Compound & Space group & Functional & Magnetic moment per atom [μ_B/atom] \\
\hline
ZrO$_{5}$Cl$_{2}$ & C2, monoclinic & DFT-r2SCAN & 0.0 \\
CaBaGe & P6$_{3}$/mmc, hexagonal & DFT-PBE & 0.0 \\